First-principles data

Compound & Symmetry & Theory & Mean energy of a set of vacancies [eV] \\
\hline
Sc3Ni2Ga9 & Immm & r²SCAN & 0.56 \\
Fe5Co3 & Im-3m & r²SCAN & 1.93 \\
Ti3Fe3Al2 & R-3m & r²SCAN & 2.07 \\
Ta4Co8Ga3Al & I4/mmm & r²SCAN & 1.80 \\